With HSE06, we obtain for N on O's site in amorphous In-Ga oxide (In:Ga = 2:1) (at an O site originally bonded to In at 2.14 Å, In at 2.16 Å, In at 2.20 Å, In at 2.38 Å) (remark: a learned potential made the glass; not checked against measurements, and a related check on crystals missed; a single hole may be bound too weakly; one site in one model) an effective correlation energy U of -0.69 eV.
With HSE06, we obtain for the C_Si defect near the polar-face SiO2/4H-SiC interface (1.4 Å into the 4H-SiC from interface 2, the C face, (000-1), of 4H-SiC against SiO2, at a site bonded to 4 C) (remark: one site in one model; this method missed its lab check) an effective correlation energy U for defect charge q = 0 of 3.70 eV.
With HISS, we obtain for interstitial H near the SiO2/Si(111) interface (5.3 Å into the amorphous SiO2 from interface 2, bonded to 1 O at charge +1, bonded to 1 Si at charge -1) (remark: one site in one model; the same calculation in HSE06 missed its lab check) an effective correlation energy U for defect charge q = 0 of -0.48 eV.
Calculations on a peroxide-type STH defect (q = +2) in a-InGaZnO4 (3 K/ps quench) (on atoms within a few Å of an O site at the top of the valence band, originally bonded to Ga at 1.82 Å, Zn at 1.98 Å, Zn at 2.02 Å, Zn at 2.11 Å) with r2SCAN (remark: a learned potential made the glass; not checked against measurements, and a related check on crystals missed; a single hole may be bound too weakly; one site in one model; the holes would rather be in the valence band) yield an effective correlation energy U of -0.12 eV.
With r2SCAN, we obtain for N on O's site in amorphous Ga-Zn oxide (Ga:Zn = 1:5) (at an O site originally bonded to Ga at 1.87 Å, Zn at 2.02 Å, Zn at 2.03 Å, Zn at 2.12 Å) (remark: a learned potential made the glass; not checked against measurements, and a related check on crystals missed; a single hole may be bound too weakly; one site in one model) an effective correlation energy U of 0.62 eV.
With DD-PBE0, we obtain for O_i in a-In-Zn-O (In:Zn = 1:1) (at a site where it rests at charge 0 as a peroxide ion, with O bonded to Zn at 2.08 Å, In at 2.18 Å, and O bonded to Zn at 1.96 Å, In at 2.19 Å, Zn at 2.36 Å) (remark: a learned potential made the glass; not checked against measurements, and a related check on crystals missed; a single hole may be bound too weakly; one site in one model) an effective correlation energy U of -0.94 eV.
Calculations on interstitial O in amorphous In-Ga oxide (In:Ga = 1:5) (at a site where it rests at charge 0 as a peroxide ion, with O bonded to Ga at 1.99 Å, Ga at 2.07 Å, and O bonded to Ga at 1.88 Å, Ga at 2.34 Å) with HSE06 (remark: a learned potential made the glass; not checked against measurements, and a related check on crystals missed; a single hole may be bound too weakly; one site in one model; a lower form of another sort isn't counted) yield an effective correlation energy U of -0.53 eV.
With DD-PBE0, we obtain for a single O2 molecule in an interstitial position in amorphous 1:2 In-Ga oxide (at a site beside a void where it rests at charge 0 as a triplet O2 molecule, with O bonded to no metal, and O bonded to no metal) (remark: a learned potential made the glass; not checked against measurements, and a related check on crystals missed; one site in one model; includes a lasting rearrangement of the glass) an effective correlation energy U of 0.17 eV.
With TASK, we obtain for a Si dangling bond (backed by two Si and one O) near the interface of La-doped HfO2/SiO2 on Si(001) (0.5 Å into the Si from interface 1, the upper (001) face of Si against SiO2) (remark: one site in one model; the same calculation in HSE06 failed its lab check) an effective correlation energy U for defect charge q = 0 of 1.11 eV.
With TASK, we obtain for near-interfacial nitrogen vacancy in the Si2N2O/Si(001) system (2.6 Å into the amorphous Si2N2O from interface 2, at a site bonded to 3 Si) (remark: one site in one model; the defect moves or rebonds away from this site; a lower state of another sort isn't counted; the same calculation in HSE06 missed its lab check) an effective correlation energy U for defect charge q = 0 of 0.70 eV.
Calculations on interstitial oxygen in amorphous indium gallium zinc oxide (In:Ga:Zn = 3:2:1) (at a site where it rests at charge 0 as a peroxide ion, with O bonded to Ga at 1.97 Å, Ga at 2.02 Å, Zn at 2.15 Å, and O bonded to In at 2.18 Å, Zn at 2.24 Å) with r2SCAN (remark: a learned potential made the glass; not checked against measurements, and a related check on crystals missed; a single hole may be bound too weakly; one site in one model) yield an effective correlation energy U of -0.25 eV.
Calculations on near-interface V_Ga, fully strained (pseudomorphic) Al0.5Ga0.5N on GaN(0001) (6.0 Å into the Al0.5Ga0.5N from interface 2, the N face, (000-1), of GaN against Al0.5Ga0.5N, at a site bonded to 4 N) with r2SCAN (remark: one site in one model; the defect moves or rebonds away from this site; a broken-symmetry spin state; the same calculation in HSE06 missed its lab check) yield an effective correlation energy U for defect charge q = +2 of -1.02 eV and an effective correlation energy U for defect charge q = +1 of 0.62 eV.